Computed values

## wurtzite CdS in P63mc, (11-20) surface, 10.5 Å film
PBE0@PBE results
computed smallest direct gap: 3.292 eV
experiment: bulk CdS (P63mc): band gap 2.4 eV (bulk)

## Al2CS in R3m
DFT-LDA results
computed smallest direct gap: 1.734 eV